1. Sc2Fe2Zn (Immm): GGA-PBEsol volume 15.3 Å³ per atom